r²SCAN+SOC gives MgGa2Ge2 [I4/mmm] a near-Fermi-level density of states (DOS, window half-width ≈ 0.2 eV) of 0.319 states/eV per atom.

DFT (LDA) predicts that cesium tellurate [I-42m] (with the lattice vectors of Rb2TeO4) has a calculated energy band gap of 3.03 eV.

PET-MAD-S 1.6 (machine-learned potential) gives IrRhZnGa [F-43m] (remark: without LO-TO splitting) a highest optical phonon frequency at Γ of 218 1/cm.

DFT (r2SCAN) gives NaOsF6 [R-3m] a net magnetization of 0.38 μB/atom.

DFT (r2SCAN) predicts that ordered Cd0.8Mg0.2Se0.4Te0.6 [R3m] (remark: without LO-TO splitting) has a highest optical phonon frequency at Γ of 301 1/cm.

DFT (LDA) gives NbMoSi2 [P3m1] a calculated energy band gap of 0.00 eV.

hybrid DFT (HSE06) gives BaSrHf3Se8 [Cm] a calculated minimum direct energy gap of 2.125 eV.

DFT-PBEsol gives fluorite-type PtSn2 [Fm-3m] (-1% biaxial strain in the (111) plane) a softest optical mode frequency at q = 0 (negative if unstable) of 125.8 1/cm.

DFT-PBEsol predicts that ordered Mg0.2Cd0.4Zn0.4O [R3m] has a bulk modulus K of 118 GPa.

LAK gives YPd2Al [P6_3/mmc] a calculated energy band gap of 0.00 eV.

optB88-vdW gives YInSSe [R3m] a V/N of 27.8 A^3/atom.

DFT-PBEsol predicts that KLi2AsBr6 [R-3] has a conduction-band effective mass of 0.78 m_0.

DFT (r2SCAN) gives ScNb2Al4 [I4/mmm] (with the lattice vectors of ScW2Al4) a mean nearest-neighbor separation of 2.640 Å and a mean distance d_avg of the 10 nearest atoms from the Nb site of 2.714 Å.

When H2 (solid, P63/mmc) at ambient pressure is measured, the band gap is 15.0 eV (solid molecular hydrogen). sX-LDA predicts that hydrogen [P6_3/mmc] (at 2 gigapascals) has a calculated energy band gap of 7.62 eV.

hybrid DFT (HSE06) predicts that Co4Sb3AsS4 [P1] has a calculated energy band gap of 1.42 eV.

DFT (LDA) predicts that NbTa2 [Fd-3m] has a near-Fermi-level density of states (DOS, window half-width ≈ 0.4 eV) of 1.135 states/eV per atom.